Calculated properties

[ωB97M-V/C-PCM//B3LYP-D4] aqueous-phase reaction of H2O with GeF3-GeH3 (Ge cluster model) that breaks the Ge-Ge bond, extra explicit H2O: 3, medium: pure water, mechanism: associative (remark: this method missed its lab check; no saddle was found, so a constrained structure stands in for it): Gibbs energy of the first transition state relative to the separated reactants (Ge-O forms, 25 °C) = 27.1 kJ/mol